Simulation summary

When Na on Ga's site in zinc-blende GaP (F-43m) (charge -2, no free-carrier scattering, 1e20 defects/cm³) is calculated with HSE06 (partly with r2SCAN force constants) + T-matrix and Boltzmann transport (remark: the same calculation in r2SCAN missed its lab check on dopants that give free carriers; the defect's scattering is probably a little low), the κL (300 K, defect IFC perturbation only) is 34.7 W/mK.

When loss of one I atom from adsorbed AlHI to the surface, forming AlH* and I*, on Al-terminated Al₃Ti(110) is calculated with rev-vdW-DF2, the r(Al···I) of the scissile bond in the transition structure is 3.19 Å, the absolute value of the transition-state imaginary frequency, frozen slab is 26 cm⁻¹, the transition-state net Bader charge of the adsorbate is -0.68 e and the ΔZPE‡ (forward) is -0.02 eV.

When the surface reaction Al(CH₃)₂Br* → Al(CH₃)₂* + Br* on the Al-terminated γ-TiAl(110) surface is calculated with harmonic transition-state theory on r2SCAN+rVV10//rev-vdW-DF2 (remark: the same calculation in rev-vdW-DF2 missed its lab check on barriers; a lower minimum than the products' lies just after the saddle; the slab's lower magnetic state isn't used), the log10 of the reverse rate constant in s⁻¹ at 300 °C, per site at unit coverages is 13.1.

We ran r2SCAN-D4/SMD//B3LYP-D4 with no outer waters on the aqueous conversion of [Ca(H3SiO4)(H2O)6]⁺ (pentagonal bipyramidal, singlet, ligand bound by 1 O, protonated at O ×3) to [Ca(H3SiO4)(H2O)5]⁺ (octahedral, singlet, ligand bound by 1 O, protonated at O ×3) (balanced by liquid water; ligand, in any protonation state: silicate) (remark: not checked against measurements) and found that its change in standard Gibbs free energy at 25 °C is 4.8 kJ mol⁻¹.

We ran rev-vdW-DF2 on the band of the bend of OH bonded to Hf and Si (mixed with the bend of OH bonded to Si; motion of the slab's own bonds; the higher in wavenumber of 2 such; 2 modes per cell) at the reacting site before the step Hf-O-H* + ZrCl4 → Hf-O-ZrCl3* + HCl (earlier: HfCl4 binds at O-H and loses Cl as HCl, then H2O replaces the grafted group's Cl with OH, releasing HCl (three times)) on α-cristobalite SiO2(101) with 4.9 single silanols per nm² (1.6 nm² cell) (remark: not checked against measurements) and found that its IR intensity per cell with the field normal to the surface is 18 km/mol.

When Si(100)-p(2×2) + 3.4 HBr/nm², adsorbed on the bare buckled-dimer surface (1.18 nm² cell) is calculated with r2SCAN+rVV10, the mean net atomic charge (Bader) of added Br with 1 Si neighbours is -0.69 e and the mean Br-Si bond length for added Br bonded to 1 Si is 2.244 Å.

We ran transition-state theory on HSE06-D3(BJ)//r2SCAN+rVV10 on the reaction AlMe2(OiPr) → AlMe(OiPr)* + Me* (AlMe2(OiPr) = isopropoxodimethylaluminium) on Cu₂O(100) surface bearing 5.6 bridging OH groups per nm², representing the native oxide of copper (1.43 nm² cell, gas at 10 Pa) (remark: r2SCAN+rVV10 missed its lab check on sticking probabilities; includes a rearrangement of the surface; with estimated vibrations) and found that its log10 of the rate constant from the adsorbed state in s⁻¹ at 250 °C is 1.4.

When gaseous BCl3(OH2) (name: aquatrichloroboron) is calculated with ωB97X-D3(BJ), the charge on the B atom from Hirshfeld population analysis (HPA) is 0.10 e, the lowest Cl Hirshfeld atomic charge is -0.17 e, the maximum Hirshfeld atomic charge q_max(Cl) is -0.14 e and the Hirshfeld charge on the aqua ligand is 0.35 e.

We ran r2SCAN+rVV10 on the reaction Hf(NMe2)4 → C8H23HfN4* + H* (by C-H scission; Hf(NMe2)4 = tetrakis(dimethylamido)hafnium) at a full inhibitor layer of thiophene (bound by thiophene → C4H4S*; 2.7 per nm²) on clean tungsten (110) surface (1.48 nm² cell) and found that its Bader charge of the reacting C atom at the transition state is 0.54 e and its Bader charge of the reacting H atom at the transition state is -0.28 e.

When wurtzite-type GaN with calcium substituted on 25% and silicon on 25% of the cation sites (stress-free, one quasi-random Ga24Ca12Si12N48 cell) is calculated with PBEsol (remark: not checked against measurements), the a is 3.281 Å and the lattice parameter c is 5.180 Å.

We ran r2SCAN on an O vacancy (charge +1; the missing O was bonded to 1 In, 1 Ga and 1 Zn; nearest metals Ga at 2.0 Å, Zn at 2.2 Å, In at 2.3 Å, In at 2.9 Å and Zn at 3.2 Å) in a-InGaZnO (In:Ga:Zn = 2:1:3) (remark: not checked against measurements; a learned potential made the glass; this form is never the stable one in HSE06) and found that its standard deviation σ of the entire In, Ga and H hyperfine pattern in ESR is 67.0 mT, its rms width of the whole ESR spectrum from In, Ga and H hyperfine coupling with the dominant nucleus omitted is 24.1 mT and its PR_spin (fraction of cell, ≈160 atoms) is 0.050.

When the surface reaction CH₂CCHC_ads → CHCCHC_ads + H_ads on single-crystal Ru(10-15) is calculated with r2SCAN+rVV10//rev-vdW-DF2 (remark: the same calculation in rev-vdW-DF2 missed its lab check), the activation energy (Ea) relative to the adsorbed reactant state is 0.85 eV.

We ran rev-vdW-DF2 on Al(Me-amd)(CH₃)₂/NiAl(110) (Al/Ni termination) (Me-amd: N,N'-dimethylacetamidinate) and found that its Al-N bond length of the adsorbed species is 2.10 Å.

When B on Hf's site in monoclinic HfO2 (P21/c) is calculated with DD-RSH-CAM (remark: this method missed its lab check), the most positive stable charge state is 3 e and the lowest charge state that is stable is -1 e.

When gaseous CrOCl4 (name: tetrachlorooxochromium) is calculated with r2SCAN-D4//ωB97X-D3(BJ) (remark: not checked against measurements; the double hybrid and the other functionals disagree), the IP_vert is 10.01 eV and the IP_ad (cation rearranges during geometry optimization) is 9.62 eV.

When the reaction SiCl2N(CH3)2* → N(CH3)2* + SiCl2* on Si-terminated TiSi(210) (axes b < c < a) is calculated with rev-vdW-DF2, the r(N···Si) of the scissile bond in the transition structure is 3.14 Å, the absolute value of the transition-state imaginary frequency, frozen slab is 21 cm⁻¹, the transition-state net Bader charge of the adsorbate is -0.83 e and the ΔZPE‡ (forward) is -0.06 eV.